DFT results

- MoZr2Se3Te3 [Cm]: rVV10 (remark: not the ground state) net magnetic moment μ 0.22 μB/atom
- NbTi3Sb2P2 [P3m1]: PET-OMat-S (machine-learned potential) formation energy per atom -0.81 eV per atom
- HfTaSe4 [C2/m]: vdW-DF-cx density of states within about 0.4 eV of the Fermi energy 0.363 states/eV per atom
- Mg3Al [Pm-3m]: LDA (remark: doubtful) mean magnitude of the group velocity on the Fermi surface 10.20 10⁵ m/s